DFT results

Within LAK on r²SCAN geometries, an O atom (bonded to 2 In and 2 Ga; 2.99 Å from the defect) at an O vacancy holding two H (charge +2; as one H on metal and a hydroxyl; the missing O was bonded to 2 In, 1 Ga and 1 Zn; nearest metals Ga at 2.0 Å, In at 2.2 Å, Zn at 2.5 Å, In at 2.5 Å and Zn at 3.2 Å) in a-InGaZnO4 (remark: such values missed their lab check; a learned potential made the glass) is found to have a quadrupole coupling C_Q of ¹⁷O of -2.01 MHz.
Within RPBE//PBE0-D3(BJ), the gas-phase reaction SiI2(CH3)2 → SiI2CH3 + CH3 (remark: not checked against measurements) is found to have a reaction enthalpy at 298 K of 314.4 kJ/mol.